First-principles data

## layered perovskite Sr5Ti4O13 (Ruddlesden-Popper type) with Zr occupying 1 of the Ti sites in every 2 formula units, stress-free, space group C2, the ideal Ruddlesden-Popper cell's axes a ≤ b
r²SCAN+rVV10 results
remark: not checked against measurements; functionals disagree on whether it's polar; includes local shifts around the defects
average a-axis polar displacement of titanium atoms: 0.000 Å
mean Ti polar displacement ⟨u_b⟩: 0.000 Å
mean polar displacement Δ_Ti along c: 0.004 Å
P_ion (formal charges): 0.8 μC/cm2

## C [Fd-3m], S on C's site next to S on C's site, charge +2, C3v symmetry
RPBE at r²SCAN's lattice results
⟨d(S–C)⟩ (3 neighbors, defect S with the smaller minimum S–C distance): 1.662 Å
mean S–C distance over 3 neighbors of the defect S with the longer nearest-C distance: 1.680 Å